Calculated properties

Q: What does HSE give for Cd3Zn3SSe5 [P3m1]?
A: The theoretical smallest valence-to-conduction band gap at the same k-point is 1.699 eV.